1. MoVSi2 (P2/m): LAK (remark: doubtful: it includes the strain energy of another functional's geometry) E_form -0.10 eV atom⁻¹
2. tetragonal Ge3 Pt1 Y1 (I4mm): MS2 (remark: doubtful: it includes the strain energy of another functional's geometry) E_form -0.65 eV atom⁻¹
3. ZrSi (Cmcm): r2SCAN E_form -0.56 eV atom⁻¹; vs experiment: ZrSi (FeB type, Pnma): formation enthalpy -37 kcal/mol, or -0.802 eV/atom (298 K)
4. tetragonal I1 K2 N3 (P4/mbm): HSE06 E_form -0.61 eV atom⁻¹
5. monoclinic Bi4 Cl1 I3 Te4 (Cm): PET-OMat-S+D3(BJ) (machine-learned potential) E_form -0.54 eV atom⁻¹
6. TaRhIrAl (Pmmm): rMS-RPBEl E_form -0.64 eV atom⁻¹
7. Mg3Zn4Te7 (R3m): r2SCAN E_form -0.76 eV atom⁻¹
8. tetragonal Mo3 Ta1 W2 (P4mm): r2SCAN E_form -0.08 eV atom⁻¹
9. SnZnO2 (P63mc): r2SCAN (remark: doubtful: it includes the strain energy of another functional's geometry) E_form -1.23 eV atom⁻¹
10. CdZn3S4 (P-43m): r2SCAN E_form -0.94 eV atom⁻¹
11. triclinic Al3 In2 P4 Sb1 (P1): WC (remark: doubtful: it includes the strain energy of another functional's geometry) E_form -0.35 eV atom⁻¹
12. Nb2MnRu (Fm-3m): r2SCAN E_form -0.10 eV atom⁻¹
13. monoclinic Be2 P3 Sb1 Si2 (C2): PET-OMat-S (machine-learned potential) E_form -0.23 eV atom⁻¹
14. orthorhombic C1 N1 Ti2 W2 (Imm2): LDA E_form -0.70 eV atom⁻¹
15. tetragonal Li3 Na1 Te2 (P-4m2): PBEsol E_form -0.96 eV atom⁻¹
16. rhombohedral Ag2 Sr1 Zn1 (R-3m): r2SCAN E_form -0.22 eV atom⁻¹
17. A15 Nb3Pt: PBEsol E_form -0.43 eV atom⁻¹
18. Cd3Se2Te (P3m1): PBEsol E_form -0.48 eV atom⁻¹
19. rhombohedral Al1 Cl6 V1 (R-3): HSE06 E_form -1.54 eV atom⁻¹
20. tetragonal Al1 Mg4 Zn1 (I422): LDA E_form 0.00 eV atom⁻¹
21. tetragonal Ag2 Mg1 Se4 Si1 (I-42m): BEEF-vdW E_form -0.50 eV atom⁻¹
22. SrAl2Te4 (I422): PBEsol E_form -0.81 eV atom⁻¹
23. Cd2VO4 (C2/m): HSE06 E_form -1.62 eV atom⁻¹
24. cubic Ca1 Li2 Si1 (F-43m): LDA E_form -0.32 eV atom⁻¹